Calculated properties

According to DFT-PBEsol, Ta4IrCu3 (space group Pmmm) (remark: without LO-TO splitting) has a top zone-centre optical mode of 213 cm^-1.
At the DFT-PBEsol level, Al4Ga2P5As (space group No. 156) shows a calculated direct band gap of 1.573 eV.
According to SevenNet-0 (machine-learned potential), InNi12Si3 (space group No. 123) has a mean atomic volume of 11.3 A^3/atom.
At the DFT-PBEsol level, NbZr2Sb (space group No. 123) shows a mean atomic volume of 20.4 A^3/atom.
According to DFT (LDA), HgAgS (space group No. 46) has a calculated band-gap energy of 0.99 eV.
At the rVV10 level, PtZrS4 (space group No. 10) (-0.5% uniaxial strain parallel to [001]) (remark: doubtful) shows a hole eff. mass (directional harmonic avg.) of 0.583 m0.
According to DFT-PBEsol, NiCuIr4W2 (space group No. 129) has a formation energy from the elements of -0.21 eV atom⁻¹.
According to EAM (force field), Al7Pt5 (space group No. 38) (remark: without LO-TO splitting) has a top zone-centre optical mode of 314 cm^-1.
At the LDA (VWN) level, CuNi2Rh3 (space group No. 156) shows a magnetic moment of 0.33 μB/atom.
According to HSE06+D3, carbon disulphide (CS2) (space group No. 205) (pressurized to 2 GPa) has a density of 1.793 g/cc, a mean nearest-neighbor separation of 1.538 Å and a minimum nearest-neighbour distance for C of 1.538 Å. Measurements on CS2 (phase not stated) at ambient pressure find a density of 1.5539 g/cm³ (157.5 K).
According to rVV10, Zr2Mo2S5Te3 (space group No. 156) (same cell size and shape as Mo2W2S5Te3) has an average DOS within approximately ±0.4 eV of the Fermi level of 0.419 states/eV per atom, a spin polarization near the Fermi level of 9.27 % and a maximum site-projected spin moment of 0.185 μ_B.
At the SevenNet-0 (machine-learned potential) level, ZnCd2Se2Te (space group No. 119) shows a formation energy from the elements of -0.59 eV atom⁻¹.
According to DFT-r2SCAN, Ni4Ru2WNbSi10 (space group No. 5) (pressurized to 4.5 GPa) has a longest W bond length in the first coordination shell of 2.902 Å and a volume strain ε_V of -2.326 %.
At the DFT-PBEsol level, GaAlTa6 (space group No. 38) shows a formation energy from the elements of -0.15 eV atom⁻¹.
At the SCAN+rVV10 level, Ag4Au3Sr2 (space group No. 69) (+1.5% uniaxial strain parallel to [001]) shows a calculated band-gap energy of 0.00 eV.
At the DFT-PBEsol level, IrLaMgGe2 (space group No. 119) shows a mean atomic volume of 19.2 A^3/atom.